Relaxed structures from a DFT study of gaseous Se(NH2)(NHtBu); name: amido(tert-butylamido)selenium

They can include metastable forms and fragments. An ion may have rearranged or come apart. Learned potentials proposed many of the starting structures.

The neutral form of Se(NH2)(NHtBu) (4 C, 12 H, 2 N and 1 Se atoms, singlet), relaxed in ωB97X-D3(BJ):
19
pbc="F F F"
Se 1.715 -1.19 1.21
N 2.235 -2.461 0.006
H 2.954 -2.108 -0.614
H 1.451 -2.794 -0.541
C -0.926 0.824 1.393
C -0.327 0.451 0.029
C -0.464 1.628 -0.943
C -1.038 -0.78 -0.541
N 1.119 0.157 0.122
H -0.816 -0.01 2.104
H -1.999 1.06 1.307
H -0.414 1.706 1.812
H -0.038 1.371 -1.924
H -1.523 1.899 -1.079
H 0.063 2.518 -0.558
H -0.617 -1.045 -1.523
H -2.115 -0.581 -0.662
H -0.927 -1.642 0.135
H 1.667 0.996 0.266

The cation of Se(NH2)(NHtBu) (4 C, 12 H, 2 N and 1 Se atoms, charge +1, doublet), relaxed in ωB97X-D3(BJ):
19
pbc="F F F"
Se 2.107 0.586 0.64
N 3.315 0.51 -0.684
H 4.029 -0.193 -0.529
H 3.721 1.414 -0.901
C -0.739 0.244 1.583
C -0.655 -0.108 0.098
C -1.523 0.831 -0.751
C -1.019 -1.579 -0.151
N 0.743 0.072 -0.357
H -0.106 -0.419 2.196
H -1.773 0.113 1.928
H -0.464 1.295 1.769
H -1.429 0.6 -1.823
H -2.578 0.701 -0.469
H -1.247 1.883 -0.587
H -0.919 -1.84 -1.216
H -2.066 -1.746 0.141
H -0.381 -2.251 0.442
H 0.983 -0.114 -1.33

The anion of Se(NH2)(NHtBu) (4 C, 12 H, 2 N and 1 Se atoms, charge -1, doublet), relaxed in ωB97X-D3(BJ):
19
pbc="F F F"
Se 2.16 -0.624 -0.902
N 3.238 -2.338 -0.369
H 2.553 -3.038 -0.087
H 3.752 -2.104 0.478
C -0.579 -0.399 1.149
C -0.526 0.561 -0.057
C -1.276 1.857 0.306
C -1.211 -0.096 -1.261
N 0.842 0.909 -0.443
H -0.029 -1.321 0.907
H -1.619 -0.657 1.426
H -0.091 0.062 2.026
H -1.251 2.557 -0.545
H -2.331 1.656 0.571
H -0.797 2.352 1.169
H -1.21 0.599 -2.117
H -2.254 -0.375 -1.027
H -0.65 -0.995 -1.559
H 1.279 1.394 0.337
